When CuMoFe2Pt4 (space group P4/mmm) (+1.5% biaxial strain in the (001) plane) is calculated with TM, the electronic density of states near the Fermi level (within about 0.2 eV) is 0.618 states/eV per atom, the spin polarisation in the vicinity of the Fermi level is -18.86 % and the largest atomic spin magnetic moment is 3.014 μB.
When Zr2Fe8SiGe3 (space group Amm2) (spins ferromagnetic) is calculated with DFT-PBEsol, the electronic density of states near the Fermi level (within about 0.4 eV) is 0.926 states/eV per atom, the spin polarisation in the vicinity of the Fermi level is -0.51 % and the largest atomic spin magnetic moment is 1.032 μB.
We ran r2SCAN+rVV10 on CrW2Se4Te2 (space group #156) (+0.75% biaxial strain parallel to (0001)) and found that its cell volume per atom is 22.7 Å³ per atom.
We ran hybrid DFT (HSE06) on SnCo4 (space group #166) and found that its electronic density of states near the Fermi level (within about 0.2 eV) is 0.379 states/eV per atom, its spin polarisation in the vicinity of the Fermi level is -38.11 % and its largest atomic spin magnetic moment is 2.364 μB.
When C5H9NO3S (space group #1) (at p = 1.5 GPa) is calculated with r2SCAN+D3(BJ), the relative change in volume ΔV/V0 is -7.465 %.
When Ag2Mn3 (space group #139) is calculated with DFT (r2SCAN), the calculated energy band gap is 0.00 eV.
We ran r2SCAN+D3(BJ) on C2H2N2S2 (space group #61) (at p = 4.5 GPa) (remark: doubtful: the cells may differ in a second way, such as a distortion that only some of them made, so their differences needn't come from the stated change) and found that its calculated lowest direct band-gap energy E_dir is 2.875 eV.
We ran PET-OMat-S (machine-learned potential) on Hf5MnRh4 (space group P4/mmm) and found that its Hill-averaged shear modulus GH is 49.65 GPa, its VRH-averaged elastic modulus E is 136.1 GPa, its c11 is 224.5 GPa, its c12 is 147.3 GPa, its c13 is 148.7 GPa and its c33 is 244.8 GPa.
When ZnCuPdLa (space group #160) (-1.5% biaxial strain parallel to (0001)) is calculated with DFT-PBEsol, the electronic density of states near the Fermi level (within about 0.2 eV) is 0.608 states/eV per atom, the Fermi-surface average of vF is 4.885 10⁵ m/s, the ΔE vs. the undeformed cell is 4.115 meV atom⁻¹ and the average in-plane stress (σxx + σyy)/2 (tensile > 0) is -2.204 GPa.
When In2V3Ta3 (space group #107) is calculated with DFT (r2SCAN), the volumetric mass density is 11.24 g/cm³, the mean nearest-neighbor separation is 2.756 Å, the a-axis lattice constant is 4.670 Å, the lattice constant c is 12.54 Å and the average distance from the V site to its 9 nearest neighbors is 2.806 Å.
When GaLi2Ba (space group #166) is calculated with PET-OMAD-S (machine-learned potential), the Hill-averaged shear modulus GH is 10.59 GPa, the VRH-averaged elastic modulus E is 27.22 GPa, the c11 is 44.28 GPa, the c12 is 17.97 GPa, the c13 is 9.72 GPa and the c33 is 31.32 GPa.
We ran DFT-PBEsol on Al4NP2As (space group Pmm2) and found that its E_f is -0.61 eV atom⁻¹.
We ran rVV10 on n-butane (C4H10) (-3.6% biaxial strain parallel to (001)) (remark: doubtful: two programs disagree under rVV10) and found that its electron effective mass is 2.37 m0.
When K2TeBr4I2 (space group C2/m) (-3% biaxial strain in the (010) plane) is calculated with DFT (r2SCAN), the reciprocal of the direction-averaged inverse hole effective mass is 1.000 m0, the ΔE vs. the undeformed cell is 4.849 meV atom⁻¹ and the average in-plane stress (σxx + σyy)/2 (tensile > 0) is -0.655 GPa.
We ran DFT (r2SCAN) on AgScTe2 (space group #156) and found that its calculated energy band gap is 0.80 eV.
When GaB4As3PSb (space group #1) (+2% biaxial strain parallel to (100), zero out-of-plane strain) is calculated with SevenNet-l3i5+D3(BJ) (machine-learned potential), the ΔE vs. the undeformed cell is 10.56 meV atom⁻¹ and the average in-plane stress (σxx + σyy)/2 (tensile > 0) is 5.290 GPa.
We ran rMGGAC on BaO6Br2 (space group #15) and found that its calculated energy band gap is 5.13 eV.
When Si2GeSn (space group #25) (+3% biaxial strain parallel to (001)) is calculated with DFT (LDA), the ΔE vs. the undeformed cell is 15.22 meV atom⁻¹ and the average in-plane stress (σxx + σyy)/2 (tensile > 0) is 3.324 GPa.
We ran rev-vdW-DF2 on B2PN (space group #6) and found that its calculated energy band gap is 1.48 eV.
We ran hybrid DFT (HSE06) on SnReS4 (space group C2/m) (at 4 GPa) and found that its electronic density of states near the Fermi level (within about 0.2 eV) is 0.311 states/eV per atom, its spin polarisation in the vicinity of the Fermi level is 1.34 % and its largest atomic spin magnetic moment is 0.999 μB.
When Cd2Au2La (space group #139) is calculated with WC, the calculated energy band gap is 0.00 eV.
We ran SevenNet-l3i5 (machine-learned potential) on Cd3BN3 (space group #123) and found that its compression modulus is 91 GPa.
We ran DFT (r2SCAN) on PtZn8 (space group I4/mmm) (+2% biaxial strain in the (001) plane, other dimensions held) and found that its electronic density of states near the Fermi level (within about 0.2 eV) is 0.258 states/eV per atom and its average in-plane stress (σxx + σyy)/2 (tensile > 0) is 4.015 GPa.
We ran PBEsol+SOC on Fe2Co (space group P-3m1) (+1.2% biaxial strain in the (0001) plane) and found that its total magnetic moment per atom is 2.28 μ_B/atom.